Crystal; Space group; Case; Theory; Remark; Result
amorphous InGaZnO4 of low density (5.24 g/cm³); -; "O atom (bonded to 2 Ga and 1 Zn; 2.65 Å from the defect) at interstitial H (charge -1; as a hydroxyl; nearest metals Zn at 2.5 Å, Ga at 2.5 Å, In at 2.6 Å, In at 2.7 Å and Zn at 3.0 Å)"; HSE06 on r2SCAN geometries; "such values missed their lab check; a learned potential made the glass; metals trap two of the electrons, and in HSE06 such forms are almost never as stable as charge +1; includes a lasting rearrangement of the glass"; ¹⁷O quadrupolar coupling constant C_Q 5.80 MHz
N out-diffusion at Al-terminated RuAl(100); -; 1.4 N/nm², most stable site at 2.15–4.3 Å depth → most stable site at depth ≤ 2.15 Å; BEEF-vdW + harmonic transition-state theory on rescaled rev-vdW-DF2 geometries and vibrations; not checked against measurements; "common logarithm of the first-order rate constant (s⁻¹) at 200 °C -12.6; common logarithm of the first-order rate constant (s⁻¹) at 300 °C -8.1; common logarithm of the first-order rate constant (s⁻¹) at 400 °C -4.9"
diamond cubic Si; Fd-3m; O migration by the interstitial mechanism, path: the lowest for long-range travel, charge 0; DD-r2SCAN; the same calculation in r2SCAN missed its lab check; "lowest principal value of the elastic dipole difference, saddle point minus orientation-averaged ground state (positive = expansive) -7.6 eV; intermediate principal value of the saddle-point elastic dipole tensor relative to the orientation-averaged ground state (positive = expansive) -4.0 eV; highest principal value of the activation elastic dipole tensor (saddle point minus orientation-averaged ground state, positive for expansion) -1.3 eV"
appearance of H⁺ from gaseous NiHBr under electron impact (co-products: NiBr + 2 e⁻); -; -; r2SCAN-D4//ωB97X-D3(BJ); not checked against measurements; thermochemical threshold E_th(0 K) 16.25 eV
single ruthenium adatom on Mo(110) whose surface layer is a quarter Pb; -; -; RPBE; "not checked against measurements; the adatom is metastable, as it's lower once it enters or rearranges the surface; the added element's arrangement is assumed"; "hopping barrier along the easiest diffusion direction 1.184 eV; adatom–surface atom exchange barrier, E_ex 0.489 eV"
gas-phase dissociative electron attachment e⁻ + Hacac → CH3CCHC(O)CH3⁻ + OH; -; parent molecule: acetylacetone (enol); PBE0-D3(BJ)//ωB97X-D3(BJ); not checked against measurements; thermochemical threshold E_th(0 K) 3.80 eV
gas-phase ion-pair dissociation e⁻ + ZrHCl3 → ZrHCl2⁺ + Cl⁻ + e⁻; -; -; B2GP-PLYP-D3(BJ)//ωB97X-D3(BJ); not checked against measurements; thermochemical threshold E_th(0 K) 9.25 eV
gaseous AsS2; -; name: arsenic disulfide; ωB97M-V//ωB97X-D3(BJ); "not checked against measurements; spin-contaminated"; IE_v 9.28 eV
HN(CH3)2(ads) on PtSi(011) (b < a < c setting) with outermost Si layer; -; -; rev-vdW-DF2; -; "ZPE change on adsorption 0.09 eV; net QTAIM charge on the adsorbate 0.01 e; ΔΦ_ads at an area of 1.58 nm² per adsorbate -0.92 eV; highest unscaled harmonic adsorbate frequency ω_max 3240 cm^-1"
amorphous SiO2 with 4.1 OH/nm²; -; reaction O-H* + SiH2(NEt2)2 → O-SiH2(NEt2)* + HNEt2 (first ligand exchange), 1.45 nm² surface cell; RPBE//r2SCAN+rVV10; "not checked against measurements; one patch of a glass that a learned potential made; the by-product is still bonded"; "reaction energy to the adsorbed product state, referenced to the separated reactants, before desorption 0.13 eV; ΔE_des of the gaseous product -0.76 eV"
Ru (0001), bare; -; inhibitor layer of hexamethyldisilazane (bound by SiMe3(NHSiMe3) → Si2C6H18N* + ½ H2), 1.57 nm² slab cell, inhibitor loading 0.6 molecules/nm²; r2SCAN+rVV10; -; "mean silicon-ruthenium bond length to the surface 3.04 angstrom; mean carbon-ruthenium bond length to the surface 2.28 angstrom; mean nitrogen-ruthenium bond length to the surface 2.39 angstrom; average total Bader charge of the largest chemisorbed fragment of a molecule -0.28 e; inhibitor-induced change in the dipole moment of the cell, relative to the uninhibited surface, positive if its positive end points away from the surface 1.01 e Å"
clean monoclinic HfO2(001) slab; -; "Mo atom (in ClMoO2; bonded to 2 O and Cl, and to 2 O of the surface) of reacted MoO2Cl2 (split into ClMoO2 (on Hf and O) and Cl (on Hf)), θ = 0.95 nm⁻²"; PBEsol ΔSCF on r2SCAN+rVV10 geometries; "its lab check passed, but had no case like this; the surface is metastable, as it has a lower form; its calibration, in a metal, may not carry over; other products may be lower; less sure, as electrons probably drifted into a level that the hole pulls down; functionals disagree widely; less sure for a transition metal in a compound"; Mo 3d5/2 BE (vs. E_vac of the adsorbate-free surface, one-point calibration to experiment) 237.47 eV
amorphous In-Zn-O with In:Zn = 1:3; -; "O atom (bonded to 4 Zn; 2.64 Å from the defect) at interstitial H (charge -1; as H on metal; nearest metals Zn at 1.6 Å, Zn at 1.8 Å, Zn at 1.8 Å, Zn at 2.5 Å and Zn at 3.3 Å)"; DFT-r2SCAN; "such values missed their lab check; a learned potential made the glass; usually not the lowest form at this charge"; "¹⁷O quadrupolar coupling constant C_Q 0.74 MHz; asymmetry η_Q of the quadrupole coupling tensor 0.64"
porous organosilicate glass (SiCOH) with two methyl groups to three Si (modelled as Si27C18O45H54); -; reaction Si-O + HCl → Si-Cl + H-O of one molecule with one Si-O bond, at one 1.62 Å bond picked as typical, with the attacked Si bonded to 3 O and 1 C, and the leaving O to 2 Si at an angle of 150° to the bond; r2SCAN+rVV10; "not checked against measurements; the glass is a bond-switching model"; energy of the unreacted molecule adjacent to the bond vs. the isolated molecule and guest-free glass -0.42 eV
isolated O⁰–As⁰ atom pair; -; b = 0 trajectory on the lowest electronic state found, as a function of relative translational energy; scalar-relativistic MP2; not checked against measurements; "minimum internuclear distance at a collision energy of 1000 eV 0.4039 angstrom; minimum internuclear distance at a collision energy of 3000 eV 0.2594 angstrom"
the reaction SiH3I* → SiH3* + I* on Si/Ti-terminated Ti5Si3(0001); -; -; harmonic transition-state theory on rev-vdW-DF2; "this method missed its lab check on barriers; the program warned about an electronic state; it probably has a faster way to split"; "lg(k_rev/s⁻¹) at 300 °C, site-normalised, unit coverages -4.8; log10 of the fraction of gas-phase collisions with the surface that lead to reaction at 300 °C 0.0"
HfF4 in its bulk form; C2/c; etch reaction HfF4(s) + 3 Hacac(g) → HfF(acac)3(g) + 3 HF(g); r2SCAN+rVV10; -; overall reaction energy per removed atom 2.41 eV
the gas-phase ion-pair formation e⁻ + AlHEt → AlH⁻ + C2H5⁺ + e⁻; -; -; B2GP-PLYP-D3(BJ)//ωB97X-D3(BJ); not checked against measurements; thermochemical threshold E_th(0 K) 9.69 eV
octafluorocyclobutane adsorbed on Ir(111), with a quarter layer of O in fcc hollows (2×2); -; coverage 0.98 × 10¹⁴ cm⁻², molecular state; r2SCAN+rVV10; -; "net atoms-in-molecules (Bader) charge on the adsorbate -0.04 e; ΔΦ -0.06 eV"
Al(C2H5)2F on Al/Ni-terminated NiAl(110); -; -; r2SCAN+rVV10//rev-vdW-DF2; the same calculation in rev-vdW-DF2 missed its lab check; "E_ad (negative = bound) -1.67 eV; energy of formation from Al(s), CH4(g), HF(g) and H2(g) 0.15 eV"
Pd2Al3; P-3m1; randomly placed Al vacancies, 6.0 per 100 lattice sites, or 10% of the Al sites; DFT-PBEsol; -; "RMS atomic displacement from lattice sites 0.07 angstrom; largest principal strain against the perfect crystal at equal volume (in any cell, uncertain by up to 2 points) 1.0 %"
amorphous Al2O3 with 7.2 OH groups/nm²; -; "surface O atom (bonded to 3 Al; accepting an H bond from O; 2.9 Å below the adsorbate-free surface's top heavy atom) beside intact adsorbed AlMe3, θ = 0.90 nm⁻²"; r2SCAN+rVV10; "one small patch, and a learned potential made the glass; the surface is metastable, as it has a lower form; at best metastable, as a reacted form is lower; a bond of the surface opens"; "O-Al bond length (min) 1.79 angstrom; longest O-Al bond distance 1.94 angstrom; H···A distance as acceptor A in O–H···A 1.63 angstrom"
isolated H⁰–Rb⁰ atom pair; -; lowest electronic state found, relative to the separated-atom limit; scalar-relativistic LDA; not checked against measurements; "potential energy of interaction with the atoms 0.6 Å apart 62.08 eV; potential energy of interaction with the atoms 0.7 Å apart 38.76 eV; potential energy of interaction with the atoms 0.8 Å apart 25.10 eV; potential energy of interaction with the atoms 0.9 Å apart 16.73 eV; potential energy of interaction with the atoms 1 Å apart 11.33 eV; potential energy of interaction with the atoms 1.1 Å apart 7.623 eV"
gold dialuminide; Fm-3m; jump of one matrix gold atom into an adjacent vacant gold site, jump distance 4.25 Å, fractional displacement (0, 0.5, 0.5); RPBE + a wind-force scattering model; the same calculation in r2SCAN missed its lab check; electromigration wind-force coefficient K, Z*_wind × ρ, with j parallel to the jump vector (negative = force in the direction of electron flow) -243 uOhm cm
HF-mediated In–P bond scission in the InP model cluster InCl2(H2O)-PH2 in water; -; 1 M etchant, 3 more waters treated explicitly, bond from the metal to the incoming group forms first; LC-ωPBE-D3(BJ)/SMD//B3LYP-D4; "this method missed its lab check; the change with temperature is unreliable; the metal has fewer neighbors than in many solids, so may react far more easily than its film; the metal may hold too few waters; ωB97M-V's barriers on metals are below measured ones"; log10 of the Eyring rate constant per bond (s⁻¹) at 80 °C and 1 M etchant 4.0
YCuAs2; P4/nmm; structure optimized with r2SCAN; HSE06 + Boltzmann transport with a constant mean free path; "the same calculation in r2SCAN missed its lab check; the mean Hall coefficient's sign depends on the scattering that is assumed; so anisotropic that a polycrystal's value can lie far from the mean; numerically unsure, as it hardly conducts in one direction"; "ordinary Hall effect (OHE) coefficient in a weak a-axis magnetic field at 295 K (negative for electrons) -0.571 ×10⁻¹⁰ m³/C; low-field ordinary Hall coefficient R_H at 295 K for B ∥ c 2.35 ×10⁻¹⁰ m³/C; ordinary ⟨R_H⟩ (295 K, B → 0, orientation average) 0.404 ×10⁻¹⁰ m³/C"
isolated Cu⁰–Rb⁰ atom pair; -; lowest of the calculated electronic states; scalar-relativistic r2SCAN; -; "HOMO energy at 1.2 Å -3.39 eV; HOMO energy at 1.3 Å -3.36 eV; HOMO energy at 1.4 Å -3.34 eV; HOMO energy at 1.5 Å -3.33 eV; HOMO energy at 1.6 Å -3.35 eV; HOMO energy at 1.8 Å -3.42 eV"
perovskite SrTiO3; -; (110) film at -2% biaxial strain, space group Imma, pseudocubic axes a ≤ b, single domain at 0 K and fixed strain; DFT (LDA); "the same calculation in r2SCAN+rVV10 missed its lab check; functionals disagree over twofold along one direction; functionals disagree on whether it's polar; omits the quantum motion that keeps real SrTiO3 non-polar"; "average total (electronic + ionic) dielectric constant 317; static dielectric constant perpendicular to the film 425; static ε_r (E ∥ a) 420; total (electronic + ionic) dielectric constant along b 431; c-axis static κ 101"
the aqueous cleavage of the In-O bond of In(OH)F(H2O)-OIn(OH)2(H2O) (a cluster model of In2O3) by H2O2 (keeping its O-O bond); -; 3 further explicit waters, etchant at 1 mol/L, a path on which the metal first binds the new group; ωB97M-V/SMD//B3LYP-D4; "this method missed its lab check; the change with temperature is unreliable; the metal has fewer neighbors than in many solids, so may react far more easily than its film; the metal may hold too few waters; ωB97M-V's barriers on metals are below measured ones; forms with a further bridge, which can be much lower, were left out"; "activation free energy at 80 °C (largest rise from the reactants or any earlier minimum) 54.0 kJ mol⁻¹; log10 of the Eyring rate constant per bond (s⁻¹) at 80 °C and 1 M etchant 4.9"
self-trapped holes (a peroxide at charge +2) in amorphous In-Zn oxide (In:Zn = 1:1); -; mean over sites at the top of the valence band, Fermi level at the conduction band minimum, against the perfect film; HISS; "a learned potential made the glass; not checked against measurements, and a related check on crystals missed"; formation energy of the defect in the +2 charge state 3.22 eV
B4 zinc monoxide; -; ruthenium incorporated on the zinc sublattice (RuZn), charge +3, spin 1/2, about Cs symmetry, nucleus: Zn with 3 O at 1.89 to 1.96 Å, 3.12 Å from the atom with the most spin; DFT-HSE06; the isotropic part lacks core polarization; "isotropic part of the zinc-67 hyperfine coupling 6.19 MHz; b(⁶⁷Zn) (hyperfine convention A∥ = a + 2b) 0.63 MHz"
β-Si3N4 (0001) surface with NH2 and NH densities of 6.0 and 6.0 nm⁻², respectively; -; reaction N-H* + SiMe(NMe2)3 → N-SiMe(NMe2)2* + HNMe2 (first ligand exchange), 1.50 nm² surface cell; ωB97M-V//r2SCAN+rVV10; r2SCAN+rVV10 missed its lab check on barriers; "E_a from the adsorbed state 2.06 eV; ΔE‡ measured from the infinitely separated reactants 1.36 eV; activation energy of the reverse reaction starting from the adsorbed products 2.17 eV; overall reaction barrier, maximum energy rise from any state to a subsequent state, including product desorption 2.06 eV"